{"compound": "Cu", "space_group": "Fm-3m", "system": "substitutional Pd on the Cu site at the (111) intrinsic stacking fault", "method": "DFT-r2SCAN", "palladium Bader net charge at the nearest site to the fault plane [e]": -0.41, "dNN(Pd), site closest to fault plane [Å]": 2.568, "net atomic charge of Pd from Bader analysis, far from the fault [e]": -0.41, "dNN(Pd) far from the fault [Å]": 2.567, "relaxation volume far from the fault [Å³]": 4.1}